Computed values

[BEEF-vdW] Hf3PtSe8 [P-1], P-1 order (remark: doubtful: the gap is so narrow that the bands may be inverted): average electron effective mass = 0.64 m₀
[DFT-LDA] PtO2 (platinic oxide), 2D slab, same cell size and shape as SnO2: average electron effective mass = 2.11 m₀
[r²SCAN+rVV10] C10H4Br2N4S4 [P21/c, no. 14], at 1 GPa: average electron effective mass = 1.60 m₀
[PBEsol+D3(BJ)] Ag6 P1 Sb1 Te6 [R3m, no. 160]: average electron effective mass = 0.47 m₀
[rVV10] C16H6F4N2O2 [P21/c, no. 14], at 6 GPa (remark: doubtful: two programs disagree under rVV10): average electron effective mass = 3.94 m₀
[GGA-PBEsol] Cd1 Hg1 Mg1 Te3 [C2221, no. 20]: average electron effective mass = 0.06 m₀
[r2SCAN meta-GGA] Co4 Na1 O8 Y1 [F-43m, no. 216], biaxial ε∥ = -3%, (001) plane (remark: doubtful): average electron effective mass = 1.26 m₀
[HLE17] Be1 Pb1 S4 Zn2 [P3m1, no. 156], same cell size and shape as PbBeZn2Se4: average electron effective mass = 1.28 m₀